{"formula": "hexagonal TaV2N3", "sg": "No. 187", "case": "in the unit cell of TaNb2N3", "xc": "rSCAN", "remark": "doubtful", "electronic density of states near the Fermi level (within about 0.2 eV) [states/eV per atom]": 0.103}
{"formula": "tetragonal Sr2TiNbO6", "sg": "No. 123", "case": "uniaxial [100] strain of +1.5%", "xc": "DFT-PBE", "electronic density of states near the Fermi level (within about 0.2 eV) [states/eV per atom]": 0.208, "ΔE vs. the undeformed cell [meV/atom]": 2.348, "uniaxial stress (+ tensile, − compressive) [GPa]": 4.067}
{"formula": "rhombohedral LaWAs3", "sg": "No. 167", "xc": "DFT-PBE", "remark": "doubtful", "electronic density of states near the Fermi level (within about 0.2 eV) [states/eV per atom]": 0.437}
{"formula": "monoclinic NiCu3", "sg": "No. 12", "case": "+2.25% equibiaxial strain in (001)", "xc": "DFT-PBEsol", "electronic density of states near the Fermi level (within about 0.2 eV) [states/eV per atom]": 0.521, "ΔE vs. the undeformed cell [meV/atom]": 6.329, "mean biaxial stress (tension positive) [GPa]": 3.957}
{"formula": "hexagonal zirconium(III) bromide", "sg": "No. 193", "case": "+2.4% equibiaxial strain in (11-20)", "xc": "r²SCAN+rVV10", "remark": "doubtful", "electronic density of states near the Fermi level (within about 0.2 eV) [states/eV per atom]": 0.320}
{"formula": "monoclinic CuZr", "sg": "No. 8", "xc": "DFT (LDA)", "electronic density of states near the Fermi level (within about 0.2 eV) [states/eV per atom]": 1.004}
{"formula": "trigonal Ag3In", "sg": "No. 164", "case": "+1.2% equibiaxial strain in (0001)", "xc": "DFT (LDA)", "electronic density of states near the Fermi level (within about 0.2 eV) [states/eV per atom]": 0.280, "average Fermi velocity [10⁵ m/s]": 11.36, "ΔE vs. the undeformed cell [meV/atom]": 3.159, "mean biaxial stress (tension positive) [GPa]": 2.077}
{"formula": "cubic MgAg2La", "sg": "No. 225", "xc": "DFT-PBE", "electronic density of states near the Fermi level (within about 0.2 eV) [states/eV per atom]": 0.940, "average Fermi velocity [10⁵ m/s]": 3.981}